DFT results

HSE06 predicts that Zn2Mg2CsP3 (space group P-4m2) has a theoretical energy gap of 1.83 eV.
HSE06 gives CuPN2 (space group I-42d) a theoretical energy gap of 3.33 eV.
DD-r2SCANH with spin-orbit coupling predicts that AgKF2 (space group I4_1/amd) has a theoretical energy gap of 5.74 eV.
DD-r2SCANH with spin-orbit coupling predicts that K4ZnP2 (space group R-3m) has a theoretical energy gap of 2.38 eV.